Simulation summary

HSE06 hybrid DFT run on ZnGe3AsF (space group Imma) finished: ΔHf = -0.7 eV atom⁻¹
r2SCAN meta-GGA run on titanium niobium molybdenum boride (TiNbMoB6) (space group R3m) finished: theoretical band-gap energy = 0.0 eV